Computed values

interstitial oxygen in amorphous InGaZnO4, at a site where it rests at charge 0 as a peroxide ion, with O bonded to Ga at 1.86 Å, Ga at 2.25 Å, and O bonded to Zn at 1.92 Å | DD-PBE0 (remark: a learned potential made the glass; not checked against measurements, and a related check on crystals missed; one site in one model; includes a lasting rearrangement of the glass) | (0/2−) level's depth below the conduction band minimum: 1.68 eV | (0/2−) level relative to the valence band maximum: 1.75 eV